InAl2P3 [Cc], S substituting for P (site 3 of 3), 1 in 24 by r²SCAN => calculated width of the largest electronic gap close to EF 1.944 eV, calculated energy gap between occupied and unoccupied states 0.000 eV
Pb2CdI6 [#162] by rev-vdW-DF2 (remark: without LO-TO splitting) => highest Γ-point phonon frequency 116 cm^-1
CaRh2O6 [#162] by r²SCAN => DOS near EF (about ±0.4 eV) 0.385 states/eV per atom, spin polarization around the Fermi energy -69.56 %, highest spin moment of any atom 0.904 μ_B
BaSr2Pd2Cd2 [C2/c] by PBEsol (remark: doubtful: it relaxed to a cell whose proportions differ from the given one's by over 8%) => DOS near EF (about ±0.4 eV) 0.497 states/eV per atom, ΔE_mix vs. Immm Ba3Pd2Cd2 and Immm Sr3Pd2Cd2 2.856 meV atom⁻¹
Ca2Nb2O7 [#227], K substituting for Nb, 1 in 8 by PBEsol => total magnetic moment per cell 4 μ_B, highest spin moment of any atom 0.440 μ_B
CuAl5 [P4/mmm], Zn substituting for Al (site 1 of 3), 1 in 20 by LDA (remark: doubtful: it includes the strain energy of another functional's geometry) => substitution energy E_sub 0.02 eV
K2Se5 [C2/m] by HSE06 => lattice parameter a 10.62 Å, lattice constant b 8.397 Å, lattice parameter c 5.137 Å, mass per unit volume 3.776 g/cm³, average nearest-neighbour interatomic distance 2.684 Å, lattice parameter β (conventional cell) 114.7 degrees
HfZrS2Se2 [Cm] by HSE06+D3 => average interlayer spacing 6.199 Å
Mn4PAs3 [#6], Ti substituting for Mn (site 2 of 4), 1 in 16 by PBEsol => DOS near EF (about ±0.4 eV) 0.657 states/eV per atom, spin polarization around the Fermi energy -32.40 %, total magnetic moment per cell 21.3 μ_B, highest spin moment of any atom 1.935 μ_B
BaRh2Zn [R-3m], (11-20) surface, 11.1 Å film by HISS+SOC (remark: doubtful: it includes the strain energy of another functional's geometry) => surface energy σ 1.04 J m⁻²
Mg4La2PtPd [#38] by HISS => calculated energy gap 0.00 eV
Cs2NaTiBr6, (110)-oriented film, about 8 Å thick by HSE06 (remark: doubtful: this k-mesh is coarse for a metal) => electron affinity χ 3.15 eV